First-principles data

| Compound | Symmetry | System | Method | Remark | Total energy minus that of the P3m1 configuration in which 31% of pairs are unlike [meV per atom] |
|---|---|---|---|---|---|
| Mo₂SSe₂Te | P3m1 | 23% unlike-species pairs, P3m1 ordering | SCAN | doubtful: it includes the strain energy of another functional's geometry | -6.040 |